Relaxed structures from a DFT study of Pd at the coincidence interface of Ru(0001) with N-terminated TiN(111)

They can include metastable forms and reference structures, such as a clean host or a free molecule. Learned potentials proposed many of the starting structures, and made any amorphous part.

A periodic cell (N52PdRu95Ti39), relaxed in r2SCAN with the first 42 atoms held:
187
Lattice="10.8172 0 0 -5.4086 9.368 0 0 0 21.232" pbc="T T T"
Ti 9.142 0.447 17.533
Ti 2.053 4.12 17.533
Ti -0.006 6.266 17.526
Ti 2.904 6.96 17.526
Ti -2.039 8.423 17.533
Ti 0.849 9.133 17.526
Ti 4.146 1.973 17.613
Ti 7.047 2.635 17.568
Ti -0.863 3.334 17.613
Ti 4.995 4.84 17.568
Ti -2.886 5.515 17.568
Ti 5.872 7.684 17.613
Ti 1.249 1.207 17.658
N 6.658 4.33 18.434
N 5.812 1.442 18.498
N 8.687 2.13 18.496
N 3.737 3.673 18.496
N -1.236 5.042 18.498
N 4.58 6.506 18.498
N -3.269 7.188 18.496
N 1.652 5.78 18.646
N -0.401 7.94 18.646
N 2.496 8.638 18.646
N 2.963 0.699 18.653
N 0.832 2.946 18.653
N 5.36 9.345 18.653
Ru 1.287 4.35 20.306
Ru -1.457 8.971 20.306
Ru 3.917 9.037 20.306
Ru 2.669 1.918 20.371
Ru 5.381 1.933 20.412
Ru 8.085 2.048 20.424
Ru -0.076 2.082 20.371
Ru 3.967 4.235 20.424
Ru 6.658 4.33 20.426
Ru -1.445 4.423 20.412
Ru 2.571 6.641 20.393
Ru 5.22 6.634 20.412
Ru -2.897 6.708 20.424
Ru -0.116 6.714 20.393
Ru -4.254 8.991 20.371
Ru 1.291 9.004 20.393
Ru -0.103 0.44 1.207
Ru 2.598 0.421 1.208
Ru 5.297 0.418 1.221
Ru 8.017 0.432 1.21
Ru -1.436 2.778 1.246
Ru 1.262 2.77 1.208
Ru 3.954 2.755 1.24
Ru 6.665 2.778 1.249
Ru -2.811 5.114 1.248
Ru -0.084 5.109 1.221
Ru 2.604 5.108 1.214
Ru -4.171 7.466 1.241
Ru -1.457 7.458 1.211
Ru 1.253 7.455 1.209
Ru 3.953 7.473 1.224
Ru 5.312 5.107 1.252
Ru -0.097 6.677 3.341
Ru 2.61 6.674 3.342
Ru -1.449 9.012 3.339
Ru 1.259 9.019 3.34
Ru -0.091 1.998 3.361
Ru 2.612 1.987 3.357
Ru 5.321 1.987 3.357
Ru 8.02 1.998 3.354
Ru -1.445 4.345 3.361
Ru 1.264 4.337 3.351
Ru 3.966 4.331 3.357
Ru 6.668 4.336 3.372
Ru -2.805 6.675 3.354
Ru 5.304 6.672 3.36
Ru -4.157 9.018 3.356
Ru 3.957 9.026 3.35
Ru -0.086 0.429 5.495
Ru 2.616 0.44 5.495
Ru 5.313 0.44 5.514
Ru 8.018 0.432 5.507
Ru -1.444 2.773 5.509
Ru 1.26 2.779 5.494
Ru 3.962 2.783 5.494
Ru 6.66 2.784 5.502
Ru -2.792 5.115 5.506
Ru -0.088 5.12 5.515
Ru 2.612 5.123 5.517
Ru 5.33 5.125 5.512
Ru -4.141 7.464 5.498
Ru -1.439 7.463 5.51
Ru 1.262 7.462 5.506
Ru 3.97 7.47 5.52
Ru -0.076 1.995 7.599
Ru 2.619 2.004 7.602
Ru 7.983 2.007 7.605
Ru 1.267 4.337 7.632
Ru 3.996 4.357 7.631
Ru -2.785 6.657 7.63
Ru -0.075 6.68 7.641
Ru 2.623 6.696 7.64
Ru 5.33 6.679 7.647
Ru -4.133 9.024 7.602
Ru -1.445 9.024 7.612
Ru 1.256 9.021 7.637
Ru 3.968 9.045 7.628
Ru 5.325 2.016 7.652
Ru -1.443 4.343 7.65
Ru 6.687 4.336 7.689
Ru -0.032 0.369 9.662
Ru 7.984 0.353 9.699
Ru 2.646 0.486 9.659
Ru 5.309 0.478 9.697
Ru 1.239 2.773 9.671
Ru 3.903 2.873 9.675
Ru -0.072 5.138 9.732
Ru 2.59 5.163 9.685
Ru -4.029 7.478 9.678
Ru -1.378 7.493 9.683
Ru 1.274 7.471 9.693
Ru 4.008 7.458 9.703
Pd -1.472 2.682 9.756
Ru 6.567 2.744 9.832
Ru -2.715 5.123 9.806
Ru 5.327 5.212 9.79
N 6.653 4.331 11.296
N 5.839 1.422 11.486
N -1.255 5.064 11.466
N 1.627 5.772 11.453
N 4.535 6.474 11.479
N -0.407 7.932 11.483
N 2.482 8.624 11.474
N 10.777 0.02 11.629
N 2.906 0.688 11.635
N 8.746 2.145 11.644
N 0.853 2.901 11.625
N 3.722 3.571 11.584
N -3.37 7.239 11.585
Ti 4.584 0.218 12.546
Ti 7.51 0.941 12.538
Ti -0.409 1.707 12.529
Ti 2.501 2.377 12.514
Ti 5.402 3.083 12.508
Ti 8.337 3.862 12.505
Ti 3.287 5.259 12.533
Ti 6.19 6.012 12.501
Ti -1.689 6.76 12.517
Ti -3.789 8.893 12.512
Ti 0.407 4.586 12.558
Ti 1.236 7.442 12.57
Ti 4.126 8.156 12.552
N 4.162 1.931 13.848
N 7.055 2.653 13.816
N 4.992 4.806 13.808
N -2.925 5.518 13.807
N -0.015 6.247 13.824
N 2.905 6.96 13.825
N 5.819 7.677 13.847
N 0.825 9.131 13.832
N 9.147 0.466 13.865
N 1.241 1.202 13.901
N -0.847 3.371 13.852
N 2.064 4.088 13.856
N -2.08 8.413 13.856
Ti 5.817 1.425 15.041
Ti 8.722 2.161 15.043
Ti 3.738 3.619 15.04
Ti 6.65 4.328 15.009
Ti -1.238 5.055 15.038
Ti 1.664 5.792 15.041
Ti 4.555 6.497 15.037
Ti -3.326 7.203 15.038
Ti -0.403 7.908 15.041
Ti 2.468 8.638 15.043
Ti 2.914 0.728 15.075
Ti 0.819 2.891 15.078
Ti 5.402 9.36 15.078
N 7.491 0.959 16.241
N 5.401 3.124 16.213
N 8.319 3.846 16.213
N 3.318 5.287 16.241
N 6.237 6.013 16.212
N -1.667 6.736 16.241
N 4.576 0.243 16.255
N -0.407 1.684 16.287
N 2.486 2.395 16.286
N 0.411 4.571 16.256
N 1.244 7.45 16.266
N 4.156 8.168 16.257
N -3.751 8.903 16.286

A periodic cell (N52PdRu95Ti39), relaxed in r2SCAN with the first 42 atoms held:
187
Lattice="10.8172 0 0 -5.4086 9.368 0 0 0 21.232" pbc="T T T"
Ti 9.142 0.447 17.533
Ti 2.053 4.12 17.533
Ti -0.006 6.266 17.526
Ti 2.904 6.96 17.526
Ti -2.039 8.423 17.533
Ti 0.849 9.133 17.526
Ti 4.146 1.973 17.613
Ti 7.047 2.635 17.568
Ti -0.863 3.334 17.613
Ti 4.995 4.84 17.568
Ti -2.886 5.515 17.568
Ti 5.872 7.684 17.613
Ti 1.249 1.207 17.658
N 6.658 4.33 18.434
N 5.812 1.442 18.498
N 8.687 2.13 18.496
N 3.737 3.673 18.496
N -1.236 5.042 18.498
N 4.58 6.506 18.498
N -3.269 7.188 18.496
N 1.652 5.78 18.646
N -0.401 7.94 18.646
N 2.496 8.638 18.646
N 2.963 0.699 18.653
N 0.832 2.946 18.653
N 5.36 9.345 18.653
Ru 1.287 4.35 20.306
Ru -1.457 8.971 20.306
Ru 3.917 9.037 20.306
Ru 2.669 1.918 20.371
Ru 5.381 1.933 20.412
Ru 8.085 2.048 20.424
Ru -0.076 2.082 20.371
Ru 3.967 4.235 20.424
Ru 6.658 4.33 20.426
Ru -1.445 4.423 20.412
Ru 2.571 6.641 20.393
Ru 5.22 6.634 20.412
Ru -2.897 6.708 20.424
Ru -0.116 6.714 20.393
Ru -4.254 8.991 20.371
Ru 1.291 9.004 20.393
Ru -0.101 0.435 1.208
Ru 2.599 0.415 1.208
Ru 5.3 0.413 1.222
Ru 8.019 0.427 1.21
Ru 3.957 2.749 1.236
Ru -1.433 2.774 1.237
Ru 1.265 2.764 1.211
Ru -2.809 5.109 1.247
Ru -0.082 5.103 1.223
Ru 2.608 5.103 1.213
Ru 5.312 5.101 1.248
Ru -4.169 7.461 1.238
Ru -1.454 7.452 1.213
Ru 1.254 7.45 1.21
Ru 3.953 7.465 1.223
Ru 6.668 2.772 1.252
Ru 1.268 4.325 3.343
Ru -0.093 6.665 3.342
Ru 2.614 6.662 3.343
Ru -1.446 9 3.341
Ru 1.264 9.007 3.347
Ru 3.962 9.011 3.34
Ru -0.086 1.986 3.357
Ru 2.616 1.975 3.358
Ru 5.326 1.976 3.356
Ru 8.026 1.987 3.352
Ru -1.442 4.334 3.365
Ru 3.97 4.318 3.363
Ru 6.669 4.323 3.364
Ru -2.799 6.664 3.355
Ru 5.309 6.659 3.358
Ru -4.153 9.006 3.355
Ru -0.08 0.411 5.495
Ru 2.621 0.423 5.494
Ru 5.321 0.412 5.508
Ru 8.029 0.408 5.5
Ru -1.435 2.754 5.496
Ru 1.262 2.761 5.496
Ru 3.966 2.761 5.499
Ru 6.67 2.76 5.504
Ru -2.784 5.099 5.504
Ru -0.084 5.098 5.523
Ru 2.622 5.104 5.516
Ru 5.334 5.108 5.513
Ru -4.134 7.446 5.498
Ru -1.431 7.442 5.511
Ru 1.268 7.445 5.513
Ru 3.977 7.443 5.516
Ru -0.077 1.969 7.603
Ru 2.62 1.982 7.605
Ru 5.318 1.967 7.612
Ru 8.033 1.978 7.599
Ru 1.28 4.317 7.62
Ru 4.008 4.327 7.645
Ru 6.683 4.324 7.641
Ru -2.775 6.637 7.633
Ru -0.064 6.656 7.646
Ru 2.625 6.667 7.646
Ru 5.342 6.652 7.649
Ru -4.126 9.002 7.606
Ru -1.436 9 7.613
Ru 3.982 9.007 7.61
Ru -1.443 4.312 7.665
Ru 1.266 9.004 7.665
Ru 8.056 0.325 9.701
Ru -0.05 0.364 9.66
Ru 5.302 0.415 9.74
Ru 2.65 0.471 9.659
Ru -1.455 2.651 9.687
Ru 1.214 2.759 9.653
Ru 3.892 2.833 9.7
Ru -0.09 5.079 9.717
Ru 2.597 5.132 9.692
Ru 1.283 7.431 9.727
Ru 4.022 7.429 9.685
Ru -4.021 7.455 9.682
Ru -1.368 7.475 9.676
Pd 6.617 2.75 9.753
Ru -2.694 5.097 9.809
Ru 5.342 5.207 9.816
N 6.663 4.417 11.417
N 5.809 1.399 11.519
N -1.256 5.086 11.472
N 1.629 5.795 11.452
N 4.529 6.494 11.484
N -0.413 7.948 11.474
N 2.466 8.643 11.483
N 10.773 0.035 11.636
N 2.904 0.698 11.634
N 8.747 2.176 11.563
N 0.849 2.919 11.625
N 3.715 3.591 11.565
N -3.373 7.255 11.597
Ti 7.497 0.971 12.541
Ti -0.415 1.732 12.509
Ti 2.498 2.386 12.512
Ti 5.42 3.1 12.46
Ti 8.313 3.886 12.495
Ti 3.285 5.273 12.541
Ti 6.176 6.04 12.512
Ti -1.694 6.774 12.527
Ti 4.114 8.181 12.541
Ti -3.793 8.912 12.516
Ti 4.577 0.221 12.569
Ti 0.404 4.606 12.555
Ti 1.238 7.456 12.579
N 4.157 1.943 13.85
N 7.057 2.664 13.81
N -0.852 3.379 13.845
N 4.986 4.82 13.813
N -2.92 5.537 13.824
N -0.017 6.258 13.827
N 2.904 6.975 13.828
N 0.823 9.139 13.835
N 9.141 0.486 13.855
N 1.237 1.216 13.898
N 2.062 4.099 13.852
N 5.811 7.7 13.863
N -2.089 8.421 13.868
Ti 5.812 1.437 15.039
Ti 8.726 2.171 15.039
Ti 3.737 3.625 15.037
Ti 6.645 4.337 15.004
Ti -1.234 5.061 15.041
Ti 1.66 5.8 15.043
Ti 4.548 6.517 15.043
Ti -3.327 7.216 15.047
Ti -0.405 7.917 15.045
Ti 2.462 8.65 15.044
Ti 10.805 0.009 15.077
Ti 2.909 0.735 15.079
Ti 0.823 2.902 15.074
N 7.489 0.969 16.239
N 5.399 3.131 16.212
N 8.318 3.852 16.212
N 3.317 5.292 16.24
N 6.233 6.019 16.214
N -1.669 6.741 16.242
N 4.574 0.25 16.256
N -0.411 1.694 16.286
N 2.486 2.401 16.286
N 0.411 4.576 16.258
N 1.244 7.455 16.267
N 4.153 8.178 16.259
N -3.756 8.91 16.289

A periodic cell (N52PdRu95Ti39), relaxed in r2SCAN with the first 42 atoms held:
187
Lattice="10.8172 0 0 -5.4086 9.368 0 0 0 21.232" pbc="T T T"
Ti 9.142 0.447 17.533
Ti 2.053 4.12 17.533
Ti -0.006 6.266 17.526
Ti 2.904 6.96 17.526
Ti -2.039 8.423 17.533
Ti 0.849 9.133 17.526
Ti 4.146 1.973 17.613
Ti 7.047 2.635 17.568
Ti -0.863 3.334 17.613
Ti 4.995 4.84 17.568
Ti -2.886 5.515 17.568
Ti 5.872 7.684 17.613
Ti 1.249 1.207 17.658
N 6.658 4.33 18.434
N 5.812 1.442 18.498
N 8.687 2.13 18.496
N 3.737 3.673 18.496
N -1.236 5.042 18.498
N 4.58 6.506 18.498
N -3.269 7.188 18.496
N 1.652 5.78 18.646
N -0.401 7.94 18.646
N 2.496 8.638 18.646
N 2.963 0.699 18.653
N 0.832 2.946 18.653
N 5.36 9.345 18.653
Ru 1.287 4.35 20.306
Ru -1.457 8.971 20.306
Ru 3.917 9.037 20.306
Ru 2.669 1.918 20.371
Ru 5.381 1.933 20.412
Ru 8.085 2.048 20.424
Ru -0.076 2.082 20.371
Ru 3.967 4.235 20.424
Ru 6.658 4.33 20.426
Ru -1.445 4.423 20.412
Ru 2.571 6.641 20.393
Ru 5.22 6.634 20.412
Ru -2.897 6.708 20.424
Ru -0.116 6.714 20.393
Ru -4.254 8.991 20.371
Ru 1.291 9.004 20.393
Ru -0.108 0.438 1.208
Ru 2.595 0.419 1.211
Ru 5.294 0.416 1.222
Ru 8.013 0.431 1.219
Ru -1.439 2.775 1.238
Ru 1.258 2.767 1.211
Ru 3.952 2.751 1.241
Ru 6.662 2.774 1.249
Ru -2.814 5.112 1.249
Ru -0.087 5.107 1.223
Ru 2.602 5.107 1.214
Ru -4.174 7.464 1.239
Ru -1.46 7.455 1.211
Ru 1.249 7.452 1.208
Ru 3.948 7.467 1.221
Ru 5.307 5.104 1.25
Ru 1.257 4.33 3.345
Ru -0.105 6.671 3.342
Ru -1.456 9.006 3.342
Ru 1.252 9.015 3.341
Ru 3.95 9.019 3.342
Ru -0.099 1.991 3.366
Ru 2.605 1.982 3.36
Ru 5.317 1.981 3.37
Ru 8.011 1.992 3.358
Ru -1.453 4.339 3.359
Ru 3.958 4.325 3.357
Ru 6.658 4.328 3.364
Ru -2.811 6.669 3.352
Ru 2.603 6.669 3.353
Ru 5.298 6.665 3.356
Ru -4.165 9.013 3.356
Ru -0.098 0.422 5.494
Ru 2.604 0.433 5.493
Ru 5.301 0.429 5.52
Ru 8.006 0.423 5.523
Ru -1.456 2.764 5.497
Ru 1.242 2.768 5.501
Ru 3.951 2.772 5.501
Ru 6.652 2.775 5.511
Ru -2.807 5.102 5.505
Ru -0.103 5.107 5.519
Ru 2.601 5.12 5.517
Ru 5.313 5.114 5.507
Ru -4.152 7.454 5.496
Ru -1.451 7.452 5.509
Ru 1.247 7.45 5.506
Ru 3.959 7.452 5.51
Ru -0.108 1.976 7.613
Ru 2.598 1.995 7.605
Ru 7.985 1.995 7.647
Ru -1.464 4.325 7.645
Ru 1.258 4.325 7.616
Ru 3.975 4.346 7.633
Ru -2.803 6.644 7.628
Ru -0.09 6.666 7.647
Ru 5.316 6.666 7.641
Ru -4.143 9.014 7.601
Ru -1.463 9.011 7.614
Ru 1.228 9 7.622
Ru 3.968 9.014 7.594
Ru 5.312 1.996 7.663
Ru 6.659 4.329 7.678
Ru 2.598 6.696 7.662
Ru -0.043 0.369 9.659
Ru 2.63 0.482 9.65
Ru 5.269 0.457 9.722
Ru -1.473 2.697 9.701
Ru 1.194 2.768 9.658
Ru 3.88 2.862 9.686
Ru -0.134 5.081 9.697
Ru 2.559 5.146 9.689
Ru 4.022 7.42 9.704
Ru -4.045 7.462 9.684
Ru -1.408 7.471 9.678
Pd 7.998 0.393 9.757
Ru 6.554 2.769 9.829
Ru -2.741 5.068 9.781
Ru 5.312 5.208 9.784
Ru 1.216 7.416 9.769
N 6.646 4.343 11.312
N 5.847 1.428 11.479
N -1.239 5.096 11.479
N 1.649 5.798 11.468
N 4.535 6.475 11.486
N -0.389 7.945 11.456
N 2.491 8.597 11.533
N 10.779 0.024 11.627
N 2.92 0.691 11.629
N 8.777 2.191 11.577
N 0.861 2.912 11.63
N 3.727 3.581 11.584
N -3.353 7.246 11.584
Ti 7.529 0.954 12.516
Ti -0.397 1.718 12.513
Ti 2.511 2.377 12.509
Ti 5.417 3.095 12.501
Ti 8.35 3.892 12.487
Ti 3.298 5.263 12.542
Ti 6.2 6.026 12.499
Ti -1.677 6.778 12.532
Ti -3.781 8.904 12.506
Ti 4.6 0.231 12.559
Ti 0.42 4.601 12.551
Ti 1.246 7.448 12.592
Ti 4.126 8.164 12.554
N 4.168 1.937 13.846
N 7.069 2.656 13.805
N -0.843 3.377 13.845
N 5 4.812 13.812
N -2.917 5.527 13.808
N -0.007 6.253 13.832
N 2.915 6.963 13.842
N 5.825 7.683 13.848
N 0.836 9.142 13.831
N 9.153 0.48 13.857
N 1.247 1.209 13.896
N 2.069 4.094 13.857
N -2.073 8.422 13.855
Ti 5.822 1.429 15.04
Ti 8.726 2.169 15.036
Ti 3.744 3.618 15.039
Ti 6.658 4.332 15.004
Ti -1.233 5.061 15.036
Ti 1.667 5.795 15.047
Ti 4.563 6.503 15.043
Ti -3.318 7.21 15.039
Ti -0.399 7.916 15.047
Ti 2.471 8.649 15.044
Ti 0 -0.001 15.077
Ti 2.919 0.73 15.074
Ti 0.827 2.897 15.073
N 7.495 0.966 16.241
N 5.407 3.128 16.212
N 8.323 3.849 16.212
N 3.322 5.289 16.241
N 6.241 6.017 16.212
N -1.663 6.739 16.242
N 4.58 0.248 16.256
N -0.405 1.688 16.284
N 2.489 2.399 16.286
N 0.415 4.573 16.256
N 1.248 7.454 16.268
N 4.16 8.173 16.257
N -3.749 8.907 16.286

A periodic cell (N52PdRu95Ti39), relaxed in r2SCAN with the first 42 atoms held:
187
Lattice="10.8172 0 0 -5.4086 9.368 0 0 0 21.232" pbc="T T T"
Ti 9.142 0.447 17.533
Ti 2.053 4.12 17.533
Ti -0.006 6.266 17.526
Ti 2.904 6.96 17.526
Ti -2.039 8.423 17.533
Ti 0.849 9.133 17.526
Ti 4.146 1.973 17.613
Ti 7.047 2.635 17.568
Ti -0.863 3.334 17.613
Ti 4.995 4.84 17.568
Ti -2.886 5.515 17.568
Ti 5.872 7.684 17.613
Ti 1.249 1.207 17.658
N 6.658 4.33 18.434
N 5.812 1.442 18.498
N 8.687 2.13 18.496
N 3.737 3.673 18.496
N -1.236 5.042 18.498
N 4.58 6.506 18.498
N -3.269 7.188 18.496
N 1.652 5.78 18.646
N -0.401 7.94 18.646
N 2.496 8.638 18.646
N 2.963 0.699 18.653
N 0.832 2.946 18.653
N 5.36 9.345 18.653
Ru 1.287 4.35 20.306
Ru -1.457 8.971 20.306
Ru 3.917 9.037 20.306
Ru 2.669 1.918 20.371
Ru 5.381 1.933 20.412
Ru 8.085 2.048 20.424
Ru -0.076 2.082 20.371
Ru 3.967 4.235 20.424
Ru 6.658 4.33 20.426
Ru -1.445 4.423 20.412
Ru 2.571 6.641 20.393
Ru 5.22 6.634 20.412
Ru -2.897 6.708 20.424
Ru -0.116 6.714 20.393
Ru -4.254 8.991 20.371
Ru 1.291 9.004 20.393
Ru -0.108 0.436 1.211
Ru 2.595 0.419 1.211
Ru 5.293 0.415 1.22
Ru 8.014 0.43 1.21
Ru -1.439 2.776 1.24
Ru 1.258 2.768 1.211
Ru 3.95 2.752 1.24
Ru 6.661 2.775 1.249
Ru -2.814 5.112 1.249
Ru -0.087 5.108 1.22
Ru 2.601 5.106 1.21
Ru 5.307 5.105 1.249
Ru -4.175 7.464 1.24
Ru -1.461 7.456 1.21
Ru 1.248 7.453 1.214
Ru 3.948 7.47 1.22
Ru -0.106 6.673 3.343
Ru 2.601 6.669 3.342
Ru 1.251 9.015 3.342
Ru -0.1 1.992 3.359
Ru 2.603 1.982 3.359
Ru 5.314 1.982 3.359
Ru 8.011 1.993 3.353
Ru -1.455 4.341 3.359
Ru 1.255 4.332 3.352
Ru 3.957 4.325 3.354
Ru 6.658 4.33 3.36
Ru -2.813 6.671 3.353
Ru 5.295 6.667 3.358
Ru -4.166 9.014 3.358
Ru -1.457 9.007 3.352
Ru 3.948 9.019 3.351
Ru -0.104 0.422 5.5
Ru 2.603 0.431 5.5
Ru 5.298 0.434 5.515
Ru 8.004 0.427 5.511
Ru -1.458 2.763 5.497
Ru 1.241 2.772 5.5
Ru 3.946 2.773 5.496
Ru 6.648 2.776 5.504
Ru -2.81 5.102 5.505
Ru -0.107 5.105 5.515
Ru 2.602 5.116 5.51
Ru 5.313 5.116 5.504
Ru -4.156 7.457 5.497
Ru -1.455 7.45 5.51
Ru 1.247 7.454 5.52
Ru 3.959 7.456 5.514
Ru -0.107 1.979 7.606
Ru 2.594 1.994 7.606
Ru 7.984 2.002 7.63
Ru -1.469 4.322 7.65
Ru 1.257 4.331 7.621
Ru 3.976 4.344 7.629
Ru -2.809 6.645 7.63
Ru -0.106 6.665 7.626
Ru 2.606 6.675 7.626
Ru 5.316 6.665 7.649
Ru -4.153 9.016 7.606
Ru -1.46 9.006 7.622
Ru 1.241 9.019 7.627
Ru 3.947 9.022 7.622
Ru 5.304 2.003 7.65
Ru 6.656 4.33 7.679
Ru -0.072 0.378 9.661
Ru 8.009 0.399 9.709
Ru 2.625 0.48 9.66
Ru 5.274 0.494 9.706
Ru -1.5 2.665 9.678
Ru 1.189 2.766 9.661
Ru 3.884 2.858 9.677
Ru -0.15 5.052 9.705
Ru 2.575 5.123 9.707
Ru 4.024 7.444 9.706
Ru -4.053 7.466 9.678
Ru -1.437 7.47 9.707
Ru 6.582 2.726 9.796
Ru -2.736 5.067 9.793
Ru 5.303 5.199 9.794
Pd 1.245 7.452 9.765
N 6.659 4.329 11.303
N 5.856 1.43 11.483
N -1.244 5.087 11.484
N 1.662 5.75 11.498
N 4.547 6.476 11.484
N -0.431 7.949 11.496
N 2.518 8.661 11.496
N 10.79 0.025 11.634
N 2.914 0.694 11.633
N 8.776 2.17 11.578
N 0.862 2.906 11.634
N 3.728 3.578 11.578
N -3.344 7.245 11.576
Ti 7.527 0.962 12.54
Ti -0.394 1.717 12.517
Ti 2.513 2.377 12.515
Ti 5.42 3.096 12.491
Ti 8.348 3.876 12.491
Ti 3.307 5.263 12.54
Ti 6.21 6.022 12.49
Ti -1.674 6.768 12.541
Ti -3.777 8.898 12.515
Ti 4.596 0.228 12.553
Ti 0.427 4.596 12.552
Ti 1.25 7.454 12.552
Ti 4.136 8.17 12.552
N 4.17 1.937 13.849
N 7.07 2.659 13.811
N -0.842 3.372 13.85
N 5.004 4.81 13.811
N -2.916 5.523 13.811
N -0.001 6.254 13.826
N 2.914 6.969 13.826
N 5.829 7.682 13.848
N 0.836 9.137 13.826
N 9.158 0.48 13.862
N 1.25 1.208 13.903
N 2.073 4.09 13.862
N -2.075 8.422 13.862
Ti 5.823 1.432 15.041
Ti 8.731 2.166 15.043
Ti 3.747 3.618 15.043
Ti 6.659 4.33 15.003
Ti -1.232 5.056 15.041
Ti 1.67 5.799 15.042
Ti 4.566 6.503 15.04
Ti -3.321 7.207 15.043
Ti -0.394 7.916 15.043
Ti 2.473 8.646 15.043
Ti 0 -0.001 15.077
Ti 2.92 0.73 15.078
Ti 0.827 2.894 15.078
N 7.495 0.963 16.241
N 5.407 3.127 16.214
N 8.326 3.849 16.213
N 3.324 5.29 16.24
N 6.242 6.016 16.213
N -1.661 6.739 16.241
N 4.581 0.247 16.256
N -0.403 1.687 16.287
N 2.49 2.399 16.287
N 0.416 4.573 16.256
N 1.25 7.453 16.266
N 4.16 8.171 16.256
N -3.748 8.905 16.287
